YSi$_8$O in R-3m, temperature: 300 | Boltzmann equation in PET-MAD, on a structure that the potential relaxed and DFT didn't | MLIP-BTE ⟨κ$_{lat}$⟩ at 300 K 29.47 W m⁻¹ K⁻¹ | BTE-calculated κ$_{latt}$ in the direction of easiest heat flow at 300 K (ML interatomic potential) 37.79 W m⁻¹ K⁻¹ | lattice thermal conductivity along the least conductive direction at 300 K (BTE, machine-learned potential) 12.82 W m⁻¹ K⁻¹ | anisotropy factor κ$_{lat}$(max)/κ$_{lat}$(min) at T = 300 K from the BTE with MLIP force constants 2.95 | average isotopically pure lattice thermal conductivity at 300 K (BTE, machine-learning potential) 31.24 W m⁻¹ K⁻¹ | avg. phonon linewidth/frequency (300 K, BTE, ML potential) 0.56 %
MgZn2O3 in Cmc21, temperature: 300 | Boltzmann equation in PET-MAD, on a structure that the potential relaxed and DFT didn't | MLIP-BTE ⟨κ$_{lat}$⟩ at 300 K 28.71 W m⁻¹ K⁻¹ | BTE-calculated κ$_{latt}$ in the direction of easiest heat flow at 300 K (ML interatomic potential) 34.13 W m⁻¹ K⁻¹ | lattice thermal conductivity along the least conductive direction at 300 K (BTE, machine-learned potential) 19.02 W m⁻¹ K⁻¹ | anisotropy factor κ$_{lat}$(max)/κ$_{lat}$(min) at T = 300 K from the BTE with MLIP force constants 1.79 | average isotopically pure lattice thermal conductivity at 300 K (BTE, machine-learning potential) 30.98 W m⁻¹ K⁻¹ | avg. phonon linewidth/frequency (300 K, BTE, ML potential) 0.77 %
ordered K$_{0.5}$Na$_{0.5}$Sn$_{0.5}$Si$_{1.5}$As$_3$ in C2/c, temperature: 300 | Boltzmann equation in PET-MAD, on a structure that the potential relaxed and DFT didn't | MLIP-BTE ⟨κ$_{lat}$⟩ at 300 K 0.77 W m⁻¹ K⁻¹ | BTE-calculated κ$_{latt}$ in the direction of easiest heat flow at 300 K (ML interatomic potential) 0.99 W m⁻¹ K⁻¹ | lattice thermal conductivity along the least conductive direction at 300 K (BTE, machine-learned potential) 0.39 W m⁻¹ K⁻¹ | anisotropy factor κ$_{lat}$(max)/κ$_{lat}$(min) at T = 300 K from the BTE with MLIP force constants 2.53 | average isotopically pure lattice thermal conductivity at 300 K (BTE, machine-learning potential) 0.79 W m⁻¹ K⁻¹ | avg. phonon linewidth/frequency (300 K, BTE, ML potential) 2.44 %
CuPd$_4$O$_5$ in C2/c, temperature: 300 | Boltzmann equation in PET-MAD, on a structure that the potential relaxed and DFT didn't | MLIP-BTE ⟨κ$_{lat}$⟩ at 300 K 32.68 W m⁻¹ K⁻¹ | BTE-calculated κ$_{latt}$ in the direction of easiest heat flow at 300 K (ML interatomic potential) 36.33 W m⁻¹ K⁻¹ | lattice thermal conductivity along the least conductive direction at 300 K (BTE, machine-learned potential) 29.84 W m⁻¹ K⁻¹ | anisotropy factor κ$_{lat}$(max)/κ$_{lat}$(min) at T = 300 K from the BTE with MLIP force constants 1.22 | average isotopically pure lattice thermal conductivity at 300 K (BTE, machine-learning potential) 34.50 W m⁻¹ K⁻¹ | avg. phonon linewidth/frequency (300 K, BTE, ML potential) 0.60 %
C40 moly disilicide, temperature: 300 | Boltzmann equation in PET-MAD, on a structure that the potential relaxed and DFT didn't | MLIP-BTE ⟨κ$_{lat}$⟩ at 300 K 13.52 W m⁻¹ K⁻¹ | BTE-calculated κ$_{latt}$ in the direction of easiest heat flow at 300 K (ML interatomic potential) 17.34 W m⁻¹ K⁻¹ | lattice thermal conductivity along the least conductive direction at 300 K (BTE, machine-learned potential) 11.60 W m⁻¹ K⁻¹ | anisotropy factor κ$_{lat}$(max)/κ$_{lat}$(min) at T = 300 K from the BTE with MLIP force constants 1.49 | average isotopically pure lattice thermal conductivity at 300 K (BTE, machine-learning potential) 14.49 W m⁻¹ K⁻¹ | avg. phonon linewidth/frequency (300 K, BTE, ML potential) 0.62 % [expt.: MoSi2 (I4/mmm): thermal conductivity = 48.74 W/(m K) (293 K)]
ZnGa$_2$SnN$_4$ in P-42m, temperature: 300, grain: 20 | Boltzmann equation in PET-MAD, on a structure that the potential relaxed and DFT didn't | MLIP-BTE ⟨κ$_{lat}$⟩ at 300 K 74.19 W m⁻¹ K⁻¹ | BTE-calculated κ$_{latt}$ in the direction of easiest heat flow at 300 K (ML interatomic potential) 74.71 W m⁻¹ K⁻¹ | lattice thermal conductivity along the least conductive direction at 300 K (BTE, machine-learned potential) 73.15 W m⁻¹ K⁻¹ | anisotropy factor κ$_{lat}$(max)/κ$_{lat}$(min) at T = 300 K from the BTE with MLIP force constants 1.02 | average isotopically pure lattice thermal conductivity at 300 K (BTE, machine-learning potential) 87.38 W m⁻¹ K⁻¹ | avg. phonon linewidth/frequency (300 K, BTE, ML potential) 0.29 %
ordered Hg$_{0.5}$Zn$_{0.5}$Te in I-42d, temperature: 300 | Boltzmann equation in PET-MAD, on a structure that the potential relaxed and DFT didn't | MLIP-BTE ⟨κ$_{lat}$⟩ at 300 K 1.69 W m⁻¹ K⁻¹ | BTE-calculated κ$_{latt}$ in the direction of easiest heat flow at 300 K (ML interatomic potential) 1.71 W m⁻¹ K⁻¹ | lattice thermal conductivity along the least conductive direction at 300 K (BTE, machine-learned potential) 1.64 W m⁻¹ K⁻¹ | anisotropy factor κ$_{lat}$(max)/κ$_{lat}$(min) at T = 300 K from the BTE with MLIP force constants 1.04 | average isotopically pure lattice thermal conductivity at 300 K (BTE, machine-learning potential) 1.70 W m⁻¹ K⁻¹ | avg. phonon linewidth/frequency (300 K, BTE, ML potential) 2.70 %
GaN in F-43m, temperature: 300 | Boltzmann equation in PET-MAD, on a structure that the potential relaxed and DFT didn't | MLIP-BTE ⟨κ$_{lat}$⟩ at 300 K 219.95 W m⁻¹ K⁻¹ | BTE-calculated κ$_{latt}$ in the direction of easiest heat flow at 300 K (ML interatomic potential) 219.95 W m⁻¹ K⁻¹ | lattice thermal conductivity along the least conductive direction at 300 K (BTE, machine-learned potential) 219.95 W m⁻¹ K⁻¹ | anisotropy factor κ$_{lat}$(max)/κ$_{lat}$(min) at T = 300 K from the BTE with MLIP force constants 1.00 | average isotopically pure lattice thermal conductivity at 300 K (BTE, machine-learning potential) 319.37 W m⁻¹ K⁻¹ | avg. phonon linewidth/frequency (300 K, BTE, ML potential) 0.10 % [expt.: GaN (P63mc): thermal conductivity = 2 W/(cm K) (approximate)]
TaVCo$_2$Ge$_2$ in R3m, temperature: 300 | Boltzmann equation in PET-MAD, on a structure that the potential relaxed and DFT didn't | MLIP-BTE ⟨κ$_{lat}$⟩ at 300 K 13.68 W m⁻¹ K⁻¹ | BTE-calculated κ$_{latt}$ in the direction of easiest heat flow at 300 K (ML interatomic potential) 15.51 W m⁻¹ K⁻¹ | lattice thermal conductivity along the least conductive direction at 300 K (BTE, machine-learned potential) 10.02 W m⁻¹ K⁻¹ | anisotropy factor κ$_{lat}$(max)/κ$_{lat}$(min) at T = 300 K from the BTE with MLIP force constants 1.55 | average isotopically pure lattice thermal conductivity at 300 K (BTE, machine-learning potential) 13.94 W m⁻¹ K⁻¹ | avg. phonon linewidth/frequency (300 K, BTE, ML potential) 0.46 %
ZnIn$_2$SnP$_4$ in I-42m, temperature: 300 | Boltzmann equation in PET-MAD, on a structure that the potential relaxed and DFT didn't | MLIP-BTE ⟨κ$_{lat}$⟩ at 300 K 37.93 W m⁻¹ K⁻¹ | BTE-calculated κ$_{latt}$ in the direction of easiest heat flow at 300 K (ML interatomic potential) 37.95 W m⁻¹ K⁻¹ | lattice thermal conductivity along the least conductive direction at 300 K (BTE, machine-learned potential) 37.90 W m⁻¹ K⁻¹ | anisotropy factor κ$_{lat}$(max)/κ$_{lat}$(min) at T = 300 K from the BTE with MLIP force constants 1.00 | average isotopically pure lattice thermal conductivity at 300 K (BTE, machine-learning potential) 40.37 W m⁻¹ K⁻¹ | avg. phonon linewidth/frequency (300 K, BTE, ML potential) 0.35 %
Bi2CuO4 in P4/ncc, temperature: 300 | Boltzmann equation in PET-MAD, on a structure that the potential relaxed and DFT didn't | MLIP-BTE ⟨κ$_{lat}$⟩ at 300 K 3.48 W m⁻¹ K⁻¹ | BTE-calculated κ$_{latt}$ in the direction of easiest heat flow at 300 K (ML interatomic potential) 3.73 W m⁻¹ K⁻¹ | lattice thermal conductivity along the least conductive direction at 300 K (BTE, machine-learned potential) 3.35 W m⁻¹ K⁻¹ | anisotropy factor κ$_{lat}$(max)/κ$_{lat}$(min) at T = 300 K from the BTE with MLIP force constants 1.11 | average isotopically pure lattice thermal conductivity at 300 K (BTE, machine-learning potential) 3.48 W m⁻¹ K⁻¹ | avg. phonon linewidth/frequency (300 K, BTE, ML potential) 3.20 %
YCu$_2$ScO$_4$ in P-3m1, temperature: 300 | Boltzmann equation in PET-MAD, on a structure that the potential relaxed and DFT didn't | MLIP-BTE ⟨κ$_{lat}$⟩ at 300 K 12.13 W m⁻¹ K⁻¹ | BTE-calculated κ$_{latt}$ in the direction of easiest heat flow at 300 K (ML interatomic potential) 13.69 W m⁻¹ K⁻¹ | lattice thermal conductivity along the least conductive direction at 300 K (BTE, machine-learned potential) 11.35 W m⁻¹ K⁻¹ | anisotropy factor κ$_{lat}$(max)/κ$_{lat}$(min) at T = 300 K from the BTE with MLIP force constants 1.21 | average isotopically pure lattice thermal conductivity at 300 K (BTE, machine-learning potential) 12.27 W m⁻¹ K⁻¹ | avg. phonon linewidth/frequency (300 K, BTE, ML potential) 2.27 %
CaSn$_2$N$_2$ in R-3m, temperature: 300 | Boltzmann equation in PET-MAD, on a structure that the potential relaxed and DFT didn't | MLIP-BTE ⟨κ$_{lat}$⟩ at 300 K 9.32 W m⁻¹ K⁻¹ | BTE-calculated κ$_{latt}$ in the direction of easiest heat flow at 300 K (ML interatomic potential) 12.07 W m⁻¹ K⁻¹ | lattice thermal conductivity along the least conductive direction at 300 K (BTE, machine-learned potential) 3.80 W m⁻¹ K⁻¹ | anisotropy factor κ$_{lat}$(max)/κ$_{lat}$(min) at T = 300 K from the BTE with MLIP force constants 3.18 | average isotopically pure lattice thermal conductivity at 300 K (BTE, machine-learning potential) 9.86 W m⁻¹ K⁻¹ | avg. phonon linewidth/frequency (300 K, BTE, ML potential) 2.20 %
Sr$_3$Pb$_3$Cu$_3$Sn$_3$VS$_{16}$ in R3c, temperature: 300 | Boltzmann equation in PET-MAD, on a structure that the potential relaxed and DFT didn't | MLIP-BTE ⟨κ$_{lat}$⟩ at 300 K 0.49 W m⁻¹ K⁻¹ | BTE-calculated κ$_{latt}$ in the direction of easiest heat flow at 300 K (ML interatomic potential) 0.55 W m⁻¹ K⁻¹ | lattice thermal conductivity along the least conductive direction at 300 K (BTE, machine-learned potential) 0.46 W m⁻¹ K⁻¹ | anisotropy factor κ$_{lat}$(max)/κ$_{lat}$(min) at T = 300 K from the BTE with MLIP force constants 1.19 | average isotopically pure lattice thermal conductivity at 300 K (BTE, machine-learning potential) 0.49 W m⁻¹ K⁻¹ | avg. phonon linewidth/frequency (300 K, BTE, ML potential) 6.15 %
LiFe$_2$Rh$_3$O$_8$ in P4$_3$32, temperature: 300, grain: 50 | Boltzmann equation in PET-OMat, on a structure that the potential relaxed and DFT didn't | MLIP-BTE ⟨κ$_{lat}$⟩ at 300 K 13.58 W m⁻¹ K⁻¹ | BTE-calculated κ$_{latt}$ in the direction of easiest heat flow at 300 K (ML interatomic potential) 13.58 W m⁻¹ K⁻¹ | lattice thermal conductivity along the least conductive direction at 300 K (BTE, machine-learned potential) 13.58 W m⁻¹ K⁻¹ | anisotropy factor κ$_{lat}$(max)/κ$_{lat}$(min) at T = 300 K from the BTE with MLIP force constants 1.00 | average isotopically pure lattice thermal conductivity at 300 K (BTE, machine-learning potential) 13.60 W m⁻¹ K⁻¹ | avg. phonon linewidth/frequency (300 K, BTE, ML potential) 1.72 %
Ba$_2$ScTaO$_6$ in Fm-3m, temperature: 300 | Boltzmann equation in PET-MAD, on a structure that the potential relaxed and DFT didn't | MLIP-BTE ⟨κ$_{lat}$⟩ at 300 K 7.68 W m⁻¹ K⁻¹ | BTE-calculated κ$_{latt}$ in the direction of easiest heat flow at 300 K (ML interatomic potential) 7.68 W m⁻¹ K⁻¹ | lattice thermal conductivity along the least conductive direction at 300 K (BTE, machine-learned potential) 7.68 W m⁻¹ K⁻¹ | anisotropy factor κ$_{lat}$(max)/κ$_{lat}$(min) at T = 300 K from the BTE with MLIP force constants 1.00 | average isotopically pure lattice thermal conductivity at 300 K (BTE, machine-learning potential) 7.71 W m⁻¹ K⁻¹ | avg. phonon linewidth/frequency (300 K, BTE, ML potential) 1.84 %